clean amorphous HfO2 surface, ligand transfer O* + SO2Cl2 → O-SO2Cl* + Cl*, which hands Cl to a top Hf atom (originally bonded to 5 O), 1.19 nm² cell | transition-state theory on HSE06-D3(BJ)//r²SCAN+rVV10 (remark: not checked against measurements; one patch of a glass that a learned potential made) | log10 of the unimolecular rate constant in s⁻¹ at 150 °C, adsorbed state to transition state 6.4 | log10 of the unimolecular rate constant in s⁻¹ at 250 °C, adsorbed state to transition state 7.5 | log10 of the unimolecular rate constant in s⁻¹ at 350 °C, adsorbed state to transition state 8.2
α-cristobalite SiO2(101) with 4.9 single silanols per nm², etch step (*NH)(*O)2SiF + HF(g) + HF(g) → (*NH)(*O)SiF2 + *OH + HF(g) (HF breaking the Si-O back bond, with a second HF as the proton's relay; NH in place of one of the site's O neighbours), 1.63 nm² cell | transition-state theory on HSE06-D3(BJ)//r²SCAN+rVV10 with a ωB97M-V cluster correction (remark: r2SCAN+rVV10 missed its lab check on barriers; a higher saddle may lie on the way) | common logarithm of the rate coefficient in s⁻¹ for crossing the barrier from the adsorbed state at 25 °C -14.7 | common logarithm of the rate coefficient in s⁻¹ for crossing the barrier from the adsorbed state at 250 °C -3.5 | common logarithm of the rate coefficient in s⁻¹ for crossing the barrier from the adsorbed state at 600 °C 2.4
bare AlN(000-1)-2×2 surface with Al adatoms, reaction SiH4(g) → SiH3* + H* (dissociative adsorption; SiH3 goes to the Al adatom and H to the N rest atom) at an adatom and the nearest rest atom (bare Al and bare N), 1.00 nm² cell | transition-state theory on HSE06-D3(BJ)//r²SCAN+rVV10 (remark: r2SCAN+rVV10 missed its lab check on barriers; a lower path may exist) | log10 of the rate coefficient in s⁻¹ for crossing the barrier out of the adsorbed state at 1100 °C 12.3 | log10 of the rate coefficient in s⁻¹ for crossing the barrier out of the adsorbed state at 1350 °C 12.4 | log10 of the rate coefficient in s⁻¹ for crossing the barrier out of the adsorbed state at 1600 °C 12.4
β-Si3N4 (0001) surface with NH2 and NH densities of 6.0 and 6.0 nm⁻², respectively, reaction N-H* + RuCp2 → N-Ru(C5H5)* + CpH (first ligand exchange), 1.50 nm² cell | transition-state theory on rev-vdW-DF2//r²SCAN+rVV10 (remark: r2SCAN+rVV10 missed its lab check on barriers; the products lie above the transition state) | log10 of the rate coefficient in s⁻¹ for crossing the barrier out of the adsorbed state at 100 °C -20.0 | log10 of the rate coefficient in s⁻¹ for crossing the barrier out of the adsorbed state at 200 °C -13.1 | log10 of the rate coefficient in s⁻¹ for crossing the barrier out of the adsorbed state at 300 °C -8.6 | log10 of the rate coefficient in s⁻¹ for crossing the barrier out of the adsorbed state at 400 °C -5.4